Computed values

[DFT-r2SCAN] marcasite-type RuTe2: VBM shift per unit temperature at 300 K excluding lattice expansion = 0.13 meV/K, zero-point renormalization of the valence band maximum at fixed lattice parameters = 23 meV, valence band edge shift at 300 K (fixed lattice) = 49 meV